First-principles data

r²SCAN predicts that Pd3Te2 in I4_132 has a calculated band gap of 0.00 eV. r²SCAN gives PdO2 in Pa-3 a formation energy of -0.38 eV/atom. G₀W₀@r²SCAN, before the exciton predicts that AlGaGe5O13 in P-1 has a calculated band gap by G0W0, before the exciton of 5.01 eV. r²SCAN+rVV10 gives Rb3Sc8S12 in C2/m a formation energy of -2.12 eV/atom. r²SCAN+rVV10 predicts that AcBN2 in R-3c has a net magnetic moment of 0.00 μB/atom. r²SCAN+rVV10 predicts that the (110) surface plane of Al2BaSi4S12 in P4/mcc has a surface energy of 0.26 J/m2. r²SCAN+rVV10 gives InRbTeSe in Fmmm a formation energy of -0.99 eV/atom. GGA-PBEsol predicts that In3Rh4Ta in Pmmn has a shear modulus of 71 GPa and a Young's modulus of 191 GPa. DD-r²SCANH with spin-orbit coupling predicts that Be3ZnTe4 in P3m1 has an excess of the least direct gap over the band gap by DD-r2SCANH of 0.47 eV. DD-r²SCANH with spin-orbit coupling predicts that orthorhombic ZnSiN2 in Pna21 has a calculated band gap of 5.54 eV. r²SCAN predicts that Mo4ScN6 in P-31m has a formation energy of -0.90 eV/atom. HSE06+D3 gives N8O16IF48P7 in Cmmm a formation energy of -1.79 eV/atom. r²SCAN+U+rVV10 gives the (012) surface of CuMg2O3 in P21/c a surface energy of 1.17 J/m2. r²SCAN gives Ti2Pd9Sb in P4/mmm a volume of 15.3 Å³/atom. r²SCAN+U gives MnN in P4/mmm a formation energy of -0.26 eV/atom. optB86b-vdW predicts that PbBaSeIF in P4/nmm has a calculated least direct gap of 1.15 eV.